Relaxed structures from a DFT study of interstitial H near the interface of SiO2 on 4H-SiC(1-100)

They can include metastable forms and reference structures, such as a clean host or a free molecule. Learned potentials proposed many of the starting structures, and made any amorphous part.

A periodic cell (C80H5O69Si112, charge +1), relaxed in HSE06:
266
Lattice="12.3112 0 0 0 10.0772 0 -0.1149 0.7693 25.09" pbc="T T T"
Si 7.537 5.175 0.065
Si 4.501 5.277 0.179
C 7.759 7.057 0.195
C 1.489 7.175 0.249
C 4.606 7.186 0.162
H 3.037 10.021 0.183
Si 1.471 5.288 0.329
Si 10.744 5.153 0.409
C 10.736 7.026 0.391
C 9.078 4.465 1.026
C 6.069 4.572 1.045
Si 6.09 2.679 1.138
Si 3.025 2.779 1.128
Si 3.057 7.758 1.137
Si 6.158 7.768 1.059
Si 9.189 2.605 1.197
Si 12.297 2.633 1.168
C 12.286 4.526 1.205
C 3.024 4.672 1.201
Si 9.207 7.741 1.209
Si 12.288 7.756 1.196
C 3.045 9.625 1.207
C 6.167 9.649 1.169
C 9.188 9.631 1.196
C 12.238 9.63 1.209
H 8.346 4.529 1.857
Si 4.592 0.198 2.031
C 1.529 2.082 2.039
C 4.552 2.098 2.008
Si 1.505 0.188 2.054
Si 7.659 0.177 2.1
Si 10.728 0.169 2.106
C 7.637 2.079 2.071
C 10.74 2.07 2.077
Si 6.107 5.229 2.878
C 3.061 7.137 2.926
C 6.157 7.12 2.859
Si -0.001 5.206 2.969
Si 3.052 5.251 2.959
C 9.222 7.127 2.977
C 12.294 7.102 2.957
Si 9.238 5.303 3.151
Si 1.521 2.704 3.823
Si 4.576 2.708 3.801
Si 7.663 2.692 3.841
Si 10.746 2.683 3.846
C 4.598 4.6 3.808
C 7.658 4.598 3.818
C 10.761 4.581 3.846
Si 1.526 7.749 3.838
Si 7.653 7.749 3.835
Si 4.606 7.755 3.794
C 1.507 9.635 3.831
C 4.601 9.642 3.81
C 1.524 4.595 3.856
Si 10.778 7.751 3.864
C 7.672 9.627 3.857
C 10.744 9.627 3.865
Si -0.019 0.186 4.735
Si 3.054 0.185 4.708
Si 6.125 0.189 4.719
Si 9.209 0.18 4.748
C 3.052 2.081 4.702
C 6.12 2.085 4.691
C 9.206 2.078 4.725
C 12.288 2.083 4.713
Si 1.517 5.229 5.63
Si 4.593 5.23 5.591
Si 7.655 5.232 5.625
Si 10.756 5.23 5.644
C 1.518 7.122 5.615
C 4.604 7.125 5.575
C 7.671 7.12 5.599
C 10.755 7.118 5.622
Si -0.029 2.704 6.493
Si 3.048 2.706 6.477
Si 6.128 2.703 6.467
Si 9.214 2.704 6.505
C -0.03 4.595 6.51
C 3.061 4.597 6.498
C 6.12 4.591 6.472
C 9.21 4.597 6.491
Si -0.02 7.746 6.518
Si 3.065 7.744 6.492
Si 6.133 7.75 6.485
Si 9.212 7.748 6.506
C -0.025 9.633 6.502
C 3.052 9.632 6.482
C 6.135 9.636 6.484
C 9.217 9.634 6.509
C 4.592 2.079 7.326
C 1.502 2.08 7.357
C 7.667 2.082 7.354
C 10.755 2.09 7.398
Si 1.513 10.263 7.383
Si 4.592 10.262 7.361
Si 7.674 10.266 7.379
Si 10.757 10.268 7.405
Si 6.123 5.227 8.245
C 6.147 7.119 8.246
Si 3.059 5.225 8.289
Si 9.213 5.231 8.279
Si 12.268 5.228 8.298
C -0.033 7.12 8.293
C 3.066 7.119 8.272
C 9.215 7.123 8.271
Si 1.491 2.698 9.13
Si 4.596 2.706 9.083
Si 7.667 2.71 9.127
C 7.659 4.597 9.097
Si 4.625 7.734 9.148
C 4.6 9.617 9.12
C 7.684 9.636 9.143
Si 10.756 2.715 9.192
C 1.495 4.589 9.15
C 4.611 4.595 9.168
C 10.731 4.607 9.214
Si 1.519 7.745 9.16
Si 7.678 7.751 9.157
Si 10.735 7.751 9.192
C 1.505 9.631 9.155
C 10.761 9.64 9.176
C 3.056 2.047 9.907
C 6.113 2.072 9.954
C 9.199 2.083 10.017
Si 3.065 10.229 10.011
Si 6.132 10.267 9.994
Si 9.22 10.277 10.048
C -0.01 2.099 10.105
Si -0.019 10.272 10.088
Si 7.65 5.237 10.847
Si 1.486 5.237 10.921
C 1.522 7.127 10.931
C 4.67 7.115 10.927
C 7.683 7.136 10.933
Si 4.651 5.222 10.983
Si 10.719 5.259 11.025
C 10.713 7.153 10.992
Si 3.039 2.701 11.607
Si 6.07 2.678 11.709
C 3.037 4.589 11.737
Si 9.212 2.688 11.792
C 6.209 4.551 11.849
C 9.121 4.567 11.782
Si 3.114 7.698 11.773
Si -0.028 7.764 11.809
Si 6.178 7.809 11.829
C 3.079 9.57 11.787
C 6.141 9.681 11.755
C 9.225 9.7 11.832
Si -0.009 2.754 11.924
C -0.042 4.65 11.923
Si 9.176 7.824 11.872
C -0.015 9.628 11.879
C 1.618 2.053 12.647
C 4.517 2.094 12.582
C 7.606 2.124 12.629
Si 4.595 10.282 12.646
C 10.739 2.09 12.707
Si 1.574 10.225 12.684
Si 7.651 10.336 12.665
Si 10.765 10.295 12.788
O 8.694 4.945 13.133
O 3.287 6.924 13.221
O 12.236 7.101 13.305
Si 2.99 5.336 13.443
Si 7.154 4.448 13.515
O 6.387 7.507 13.452
O 8.971 7.57 13.498
Si 0.083 5.507 13.612
H 10.672 2.479 13.732
O 2.125 2.529 13.925
O 7.315 2.836 13.865
H 4.635 9.829 14.05
Si 3.764 2.781 14.118
O 1.565 5.251 14.182
O 1.734 9.715 14.209
O 7.611 9.729 14.176
O 4.002 4.404 14.312
Si 7.658 8.103 14.326
O 10.824 9.834 14.357
O 6.629 5.121 14.847
O 11.391 5.081 14.797
O 4.196 2.09 15.484
O 2.795 7.75 15.743
Si 1.766 9.008 15.659
O 7.657 7.829 15.917
Si 11.19 9.422 15.886
O 0.24 8.537 15.953
Si 11.341 4.688 16.365
Si 6.105 5.168 16.372
O 11.015 3.106 16.462
O 5.076 6.418 16.457
O 9.959 8.688 16.597
O 2.29 10.111 16.733
O 11.514 0.629 16.787
Si 3.988 7.534 16.832
Si 4.201 2.844 16.917
O 5.486 3.795 16.955
O 2.956 3.856 17.105
O 0.454 4.933 17.131
O 10.134 5.469 17.077
O 4.624 9.03 17.097
O 7.429 5.275 17.24
Si 8.51 8.36 17.226
Si 11.694 2.041 17.468
O 0.929 2.431 17.718
Si 3.589 10.159 17.709
Si 1.531 3.929 17.836
O 4.187 1.574 17.925
Si 8.802 5.545 17.987
O 7.78 9.644 17.952
O 3.254 7.113 18.219
O 8.675 7.15 18.325
O 11.029 2.133 18.93
O 8.892 4.378 19.128
O 3.167 9.612 19.177
O 1.795 4.337 19.376
Si 3.314 8.038 19.546
Si 8.001 10.223 19.48
O 9.563 9.799 19.649
O 7.875 1.804 19.747
O 4.784 7.809 20.164
Si 8.547 3.259 20.276
O 11.685 8.179 20.359
Si 11.26 2.173 20.529
O 2.066 7.633 20.462
O 6.981 9.359 20.457
Si 10.659 9.388 20.753
Si 1.186 4.347 20.867
O 0.171 3.1 21.019
Si 6.093 8.106 21.046
O 11.506 0.66 21.066
O 9.879 2.805 21.082
O 0.384 5.752 21.06
Si 0.603 7.358 21.064
O 6.941 6.723 21.176
O 7.752 4.196 21.383
O 2.408 4.148 21.953
O 9.686 8.957 21.966
Si 7.761 5.663 22.087
O 9.205 6.403 22.379
O 5.508 8.345 22.536
O 0.619 7.896 22.58
Si 9.376 7.87 23.075
O 2.938 8.952 23.129
Si 2.715 4.502 23.495
O 7.191 5.495 23.618
Si 1.408 8.783 23.648
Si 4.477 8.921 23.611
O 0.779 10.296 23.708
O 4.058 5.423 23.767
O 4.957 10.487 23.755
O 10.5 0.808 23.913
O 7.638 0.865 23.869
O 1.427 5.4 23.934
O 8.024 8.26 23.936
H 10.588 5.437 24.113
O 10.651 8.049 24.069
Si 11.986 1.019 24.577
Si 6.168 1.105 24.56
Si 9.069 1.143 24.595
O 2.85 3.261 24.576
O -0.111 2.639 24.782
O 5.972 2.715 24.753
O 9.094 2.766 24.791

A periodic cell (C80H5O69Si112, net moment 1 μB), relaxed in HSE06:
266
Lattice="12.3112 0 0 0 10.0772 0 -0.1149 0.7693 25.09" pbc="T T T"
C 9.248 4.226 0.008
Si 10.779 5.311 0.138
Si 4.548 5.268 0.159
C 7.853 6.958 0.214
C 4.638 7.181 0.164
H 3.059 10.037 0.184
Si 1.494 5.312 0.303
C 1.512 7.199 0.259
C 10.755 7.028 0.747
Si 9.213 2.634 1.008
C 6.126 4.556 1.01
Si 6.219 7.753 1.034
Si 6.129 2.674 1.108
Si 12.282 2.666 1.112
Si 3.039 2.794 1.116
C 12.254 4.566 1.069
Si 3.087 7.771 1.141
C 3.05 4.686 1.179
Si 0.012 7.796 1.237
C 3.064 9.64 1.208
C 6.193 9.644 1.174
C 12.264 9.661 1.233
Si 9.2 7.699 1.33
C 9.19 9.572 1.254
H 9.182 4.897 1.792
Si 4.616 0.204 2.025
C 1.526 2.116 2.008
C 4.576 2.105 1.983
C 7.688 2.133 2.025
C 10.727 2.123 2.029
Si 1.523 0.219 2.055
Si 7.685 0.208 2.1
Si 10.729 0.198 2.105
C 6.189 7.129 2.849
Si 6.157 5.229 2.854
Si 12.273 5.236 2.911
Si 3.065 5.267 2.94
C 3.08 7.154 2.927
C 0.013 7.132 2.995
C 9.21 7.172 3.108
Si 9.21 5.321 3.168
Si 1.522 2.733 3.797
Si 4.594 2.73 3.778
Si 7.684 2.734 3.809
Si 10.745 2.733 3.813
C 1.514 4.621 3.811
C 4.614 4.62 3.785
Si 1.549 7.771 3.849
Si 4.632 7.767 3.78
C 1.525 9.661 3.833
C 4.616 9.658 3.809
C 7.641 4.616 3.863
C 10.777 4.619 3.876
Si 7.655 7.785 3.872
Si 10.784 7.783 3.89
C 7.673 9.669 3.867
C 10.76 9.666 3.873
Si -0.007 0.219 4.728
Si 3.069 0.208 4.7
Si 6.133 0.221 4.716
Si 9.218 0.215 4.744
C -0.018 2.113 4.694
C 3.06 2.106 4.68
C 6.133 2.11 4.674
C 9.218 2.109 4.712
Si 1.515 5.25 5.603
Si 4.605 5.247 5.573
Si 7.65 5.251 5.629
Si 10.776 5.253 5.64
C 1.533 7.144 5.625
C 4.616 7.144 5.572
C 7.664 7.145 5.632
C 10.771 7.145 5.648
Si -0.022 2.731 6.475
Si 3.055 2.728 6.456
Si 6.136 2.727 6.45
Si 9.222 2.734 6.488
C -0.015 4.619 6.517
C 3.064 4.618 6.479
C 6.117 4.612 6.484
C 9.218 4.625 6.494
Si -0.008 7.77 6.522
Si 3.078 7.763 6.488
Si 6.135 7.772 6.495
Si 9.219 7.77 6.509
C -0.014 9.659 6.502
C 3.062 9.654 6.479
C 6.139 9.66 6.487
C 9.224 9.658 6.509
C 1.511 2.102 7.346
C 4.598 2.101 7.316
C 7.675 2.106 7.347
C 10.762 2.114 7.39
Si 1.522 10.286 7.374
Si 4.599 10.285 7.356
Si 7.681 10.289 7.373
Si 10.763 10.292 7.396
Si 6.123 5.248 8.245
Si -0.033 5.249 8.293
Si 3.062 5.244 8.275
Si 9.217 5.253 8.273
C -0.024 7.142 8.301
C 3.074 7.139 8.274
C 6.147 7.139 8.258
C 9.218 7.145 8.28
Si 1.497 2.718 9.117
Si 4.601 2.727 9.071
Si 7.671 2.731 9.117
C 7.662 4.618 9.099
C 4.605 9.638 9.119
C 7.689 9.657 9.144
Si 10.761 2.736 9.18
C 1.503 4.608 9.15
C 4.611 4.614 9.168
C 10.736 4.628 9.214
Si 1.525 7.765 9.159
Si 4.628 7.754 9.151
Si 7.681 7.771 9.157
Si 10.739 7.771 9.189
C 1.512 9.651 9.152
C 10.764 9.66 9.172
C 3.062 2.067 9.902
C 6.116 2.092 9.95
C 9.204 2.103 10.014
Si 3.071 10.249 10
Si 6.136 10.286 9.99
Si 9.224 10.297 10.043
C -0.005 2.116 10.097
Si -0.017 10.289 10.077
Si 7.651 5.255 10.845
Si 1.489 5.253 10.916
C 1.524 7.144 10.936
C 4.671 7.133 10.933
C 7.685 7.155 10.938
Si 4.65 5.24 10.979
Si 10.719 5.276 11.021
C 10.714 7.17 10.993
Si 3.042 2.72 11.599
Si 6.072 2.696 11.703
C 3.038 4.606 11.74
Si 9.213 2.706 11.788
C 6.209 4.568 11.85
C 9.12 4.585 11.787
Si 3.115 7.715 11.773
Si -0.029 7.774 11.811
Si 6.181 7.826 11.831
C 3.084 9.588 11.776
C 6.144 9.699 11.756
C 9.226 9.717 11.832
Si -0.007 2.769 11.911
C -0.042 4.663 11.92
Si 9.178 7.841 11.871
C -0.018 9.641 11.87
C 1.619 2.068 12.636
C 4.518 2.113 12.582
C 7.607 2.141 12.628
Si 4.595 10.301 12.639
C 10.742 2.105 12.703
Si 1.573 10.241 12.656
Si 7.653 10.352 12.665
Si 10.768 10.311 12.784
O 8.689 4.963 13.139
O 3.282 6.942 13.225
O 12.221 7.103 13.308
Si 2.984 5.353 13.442
Si 7.147 4.464 13.516
O 6.392 7.524 13.458
O 8.976 7.589 13.501
Si 0.075 5.508 13.612
H 10.679 2.497 13.726
O 2.121 2.535 13.921
O 7.315 2.853 13.866
H 4.629 9.848 14.044
Si 3.758 2.795 14.115
O 1.56 5.267 14.184
O 1.725 9.706 14.17
O 7.615 9.745 14.18
O 3.99 4.42 14.319
Si 7.663 8.119 14.33
O 10.825 9.849 14.359
O 11.39 5.049 14.797
O 6.607 5.126 14.852
O 4.183 2.11 15.488
Si 1.765 9.021 15.622
O 2.802 7.774 15.735
O 7.663 7.837 15.922
O 0.25 8.536 15.932
Si 11.194 9.409 15.879
Si 11.315 4.65 16.364
Si 6.077 5.182 16.375
O 10.994 3.068 16.486
O 5.069 6.45 16.47
O 9.985 8.633 16.584
O 2.278 10.168 16.65
O 11.497 0.599 16.813
Si 3.97 7.556 16.847
Si 4.161 2.859 16.924
O 5.434 3.823 16.968
O 2.901 3.849 17.115
O 0.415 4.911 17.144
O 10.092 5.415 17.064
O 4.583 9.057 17.142
O 7.398 5.27 17.246
Si 8.542 8.32 17.234
Si 11.657 2.006 17.51
Si 3.517 10.189 17.695
O 0.884 2.416 17.777
O 4.14 1.59 17.935
Si 1.485 3.917 17.867
Si 8.777 5.501 17.997
O 7.872 9.608 17.996
O 3.216 7.121 18.217
O 8.69 7.108 18.328
O 10.971 2.053 18.966
O 8.845 4.326 19.128
O 2.96 9.635 19.113
O 1.746 4.34 19.4
Si 3.209 8.083 19.523
Si 8 10.151 19.545
O 7.851 1.73 19.738
O 9.504 9.684 19.905
O 4.665 8.005 20.16
Si 8.459 3.203 20.269
O 11.749 8.188 20.313
O 2.052 7.579 20.485
O 6.945 9.301 20.472
Si 11.192 2.149 20.571
Si 1.141 4.335 20.897
Si 10.713 9.311 20.894
O 0.101 3.102 21.023
O 6.63 6.587 20.97
Si 6 8.082 21.022
O 9.798 2.793 21.097
O 0.357 5.744 21.113
Si 0.594 7.346 21.102
O 11.463 0.656 21.154
O 7.515 4.074 21.299
Si 7.473 5.587 21.927
O 2.383 4.114 21.953
O 8.94 6.275 21.977
O 10.051 8.675 22.213
O 0.61 7.962 22.588
O 5.549 8.298 22.558
Si 9.541 7.381 22.997
O 2.97 8.922 23.116
Si 2.73 4.508 23.484
O 6.941 5.61 23.471
Si 4.505 8.897 23.619
O 4.081 5.41 23.746
O 10.791 6.562 23.654
Si 1.445 8.8 23.662
O 0.84 10.321 23.732
O 4.969 10.466 23.75
O 1.472 5.451 23.894
O 7.639 10.713 23.875
O 8.374 8.044 23.997
O 10.539 10.668 23.96
H 9.242 4.571 24.093
Si 9.078 0.904 24.611
Si 11.999 0.992 24.593
Si 6.201 1.054 24.558
O 2.846 3.269 24.564
O 9.085 2.5 24.749
O 12.158 2.624 24.74
O 6.044 2.675 24.726
Si 7.462 5.874 25.022

A periodic cell (C80H5O69Si112, charge -1), relaxed in HSE06:
266
Lattice="12.3112 0 0 0 10.0772 0 -0.1149 0.7693 25.09" pbc="T T T"
C 9.25 4.242 0.025
Si 10.79 5.369 0.098
Si 4.551 5.269 0.166
C 7.847 6.957 0.209
C 4.638 7.182 0.173
H 3.057 10.033 0.188
Si 1.492 5.317 0.304
C 1.512 7.198 0.275
C 10.753 7.08 0.579
Si 9.21 2.653 1.011
C 6.124 4.553 1.013
Si 6.235 7.749 1.03
Si 6.13 2.674 1.111
Si 12.282 2.68 1.106
Si 3.038 2.795 1.122
C 12.256 4.575 1.057
Si 3.079 7.768 1.146
C 3.053 4.686 1.18
Si 12.253 7.767 1.211
C 3.063 9.639 1.213
C 6.195 9.643 1.18
C 12.259 9.657 1.235
Si 9.268 7.673 1.282
C 9.196 9.573 1.255
H 9.153 4.884 1.791
Si 1.512 0.215 2.05
Si 4.617 0.203 2.024
C 1.525 2.116 2.01
C 4.575 2.103 1.988
C 7.686 2.135 2.033
C 10.727 2.129 2.026
Si 7.695 0.205 2.096
Si 10.728 0.2 2.097
Si 6.158 5.23 2.852
Si 3.062 5.27 2.939
Si 12.265 5.253 2.888
C 6.188 7.13 2.852
C 3.081 7.156 2.935
C 0.022 7.142 2.998
C 9.204 7.181 3.095
Si 9.208 5.335 3.152
Si 1.519 2.739 3.791
Si 4.593 2.732 3.777
Si 7.684 2.74 3.807
Si 10.744 2.741 3.802
C 1.508 4.626 3.809
C 4.613 4.622 3.788
Si 1.543 7.771 3.845
Si 4.634 7.767 3.777
C 1.525 9.664 3.836
C 4.616 9.659 3.812
C 7.64 4.621 3.868
C 10.775 4.625 3.868
Si 7.663 7.786 3.86
Si 10.784 7.78 3.869
C 7.672 9.672 3.87
C 10.759 9.669 3.872
Si -0.009 0.221 4.72
Si 3.067 0.21 4.694
Si 6.135 0.223 4.712
Si 9.22 0.217 4.736
C -0.021 2.116 4.693
C 3.059 2.109 4.682
C 6.132 2.112 4.678
C 9.218 2.113 4.712
Si 4.605 5.25 5.569
Si 1.514 5.254 5.595
Si 7.649 5.257 5.624
Si 10.775 5.258 5.626
C 1.536 7.147 5.631
C 4.617 7.146 5.576
C 7.663 7.15 5.634
C 10.77 7.149 5.645
Si 6.136 2.731 6.447
Si -0.023 2.735 6.468
Si 3.054 2.731 6.451
Si 9.222 2.738 6.481
C -0.017 4.622 6.515
C 3.063 4.621 6.48
C 6.117 4.616 6.487
C 9.219 4.628 6.494
Si -0.009 7.772 6.514
Si 3.078 7.766 6.485
Si 6.136 7.775 6.491
Si 9.219 7.772 6.5
C -0.015 9.662 6.502
C 3.063 9.657 6.481
C 6.139 9.663 6.488
C 9.224 9.662 6.509
C 1.509 2.105 7.346
C 4.598 2.104 7.318
C 7.675 2.109 7.348
C 10.762 2.117 7.39
Si 1.521 10.288 7.368
Si 4.599 10.288 7.351
Si 7.682 10.292 7.368
Si 10.763 10.294 7.39
Si 6.123 5.251 8.242
Si 3.062 5.247 8.27
Si -0.034 5.252 8.286
Si 9.218 5.256 8.266
C -0.025 7.145 8.301
C 3.075 7.142 8.278
C 6.147 7.143 8.261
C 9.218 7.148 8.28
Si 1.497 2.721 9.112
Si 4.601 2.73 9.067
Si 7.672 2.734 9.112
C 7.662 4.622 9.1
Si 4.629 7.757 9.149
C 4.606 9.641 9.12
C 7.689 9.66 9.144
Si 10.761 2.738 9.175
C 1.502 4.611 9.15
C 4.61 4.617 9.17
C 10.736 4.63 9.215
Si 1.524 7.767 9.155
Si 7.682 7.774 9.154
Si 10.739 7.773 9.185
C 1.512 9.654 9.152
C 10.764 9.663 9.172
C 3.061 2.07 9.901
C 6.117 2.095 9.95
C 9.204 2.106 10.015
Si 3.071 10.251 9.996
Si 6.137 10.289 9.987
Si 9.225 10.3 10.04
C -0.005 2.118 10.097
Si -0.017 10.291 10.072
Si 7.652 5.258 10.843
Si 1.488 5.256 10.912
C 1.523 7.146 10.937
C 4.672 7.136 10.936
C 7.685 7.158 10.94
Si 4.65 5.242 10.976
Si 10.719 5.278 11.017
C 10.713 7.172 10.994
Si 3.042 2.722 11.596
Si 6.073 2.699 11.7
C 3.037 4.609 11.739
Si 9.214 2.709 11.786
C 9.12 4.588 11.788
Si 3.115 7.717 11.771
Si -0.029 7.775 11.81
Si 6.182 7.828 11.832
C 3.084 9.591 11.776
C 6.145 9.703 11.756
C 9.226 9.72 11.832
Si -0.007 2.77 11.907
C 6.209 4.571 11.851
C -0.042 4.665 11.92
Si 9.178 7.843 11.871
C -0.018 9.643 11.87
C 1.62 2.071 12.635
C 4.519 2.116 12.581
C 7.607 2.145 12.628
Si 4.595 10.304 12.636
C 10.743 2.106 12.703
Si 1.573 10.243 12.652
Si 7.654 10.355 12.664
Si 10.768 10.312 12.782
O 8.688 4.966 13.141
O 3.282 6.944 13.224
O 12.219 7.103 13.309
Si 2.984 5.355 13.439
Si 7.146 4.468 13.514
O 6.394 7.532 13.463
O 8.978 7.594 13.504
Si 0.076 5.507 13.611
H 10.682 2.498 13.727
O 2.122 2.534 13.921
O 7.315 2.857 13.866
H 4.63 9.852 14.042
Si 3.759 2.798 14.113
O 1.561 5.269 14.184
O 1.722 9.707 14.167
O 7.617 9.752 14.181
O 3.989 4.422 14.318
Si 7.667 8.126 14.334
O 10.827 9.846 14.357
O 11.397 5.044 14.801
O 6.605 5.13 14.852
O 4.188 2.114 15.486
Si 1.768 9.023 15.618
O 2.808 7.778 15.731
O 7.669 7.849 15.928
O 0.255 8.532 15.929
Si 11.199 9.407 15.877
Si 11.32 4.647 16.37
Si 6.081 5.185 16.378
O 10.997 3.067 16.496
O 5.07 6.452 16.477
O 9.994 8.632 16.588
O 2.281 10.173 16.641
O 11.509 0.6 16.802
Si 4.163 2.861 16.922
Si 3.969 7.558 16.852
O 5.437 3.825 16.969
O 2.902 3.85 17.11
O 10.096 5.417 17.061
O 4.582 9.06 17.145
O 0.419 4.909 17.151
O 7.405 5.271 17.242
Si 8.552 8.322 17.246
Si 11.663 2 17.517
Si 3.514 10.19 17.696
O 0.89 2.414 17.775
O 4.14 1.591 17.932
Si 1.491 3.915 17.875
Si 8.782 5.494 18.002
O 7.897 9.608 18.018
O 3.201 7.127 18.212
O 8.696 7.102 18.329
O 10.98 2.03 18.971
O 8.853 4.308 19.116
O 2.943 9.638 19.106
O 1.764 4.328 19.404
Si 3.194 8.086 19.526
Si 8.004 10.14 19.579
O 7.858 1.723 19.758
O 9.494 9.662 19.967
O 4.655 8.018 20.143
Si 8.468 3.203 20.282
O 11.742 8.174 20.332
O 2.039 7.582 20.483
O 6.927 9.29 20.475
Si 11.203 2.133 20.58
Si 1.155 4.324 20.906
Si 10.717 9.293 20.948
O 0.12 3.085 21.011
O 6.574 6.563 20.968
Si 5.98 8.069 21.029
O 9.815 2.792 21.094
O 0.368 5.729 21.104
Si 0.588 7.334 21.121
O 11.474 10.721 21.16
O 7.532 4.087 21.295
Si 7.474 5.608 21.931
O 8.902 6.355 21.923
O 2.395 4.107 21.958
O 10.105 8.665 22.285
O 0.616 7.941 22.604
O 5.516 8.292 22.554
Si 9.572 7.351 23.042
O 2.957 8.931 23.13
Si 2.739 4.508 23.494
O 6.945 5.585 23.473
O 10.774 6.353 23.542
Si 4.492 8.897 23.633
Si 1.431 8.793 23.688
O 0.826 10.315 23.731
O 4.091 5.408 23.75
O 4.973 10.463 23.754
O 1.485 5.455 23.892
O 7.641 10.707 23.878
O 10.533 10.733 23.937
O 8.294 7.971 23.95
H 9.241 4.577 24.114
Si 9.08 0.916 24.62
Si 6.206 1.049 24.564
Si 11.991 0.992 24.599
O 2.853 3.267 24.569
O 12.173 2.627 24.742
O 6.038 2.669 24.732
O 9.048 2.512 24.758
Si 7.469 5.876 25.025
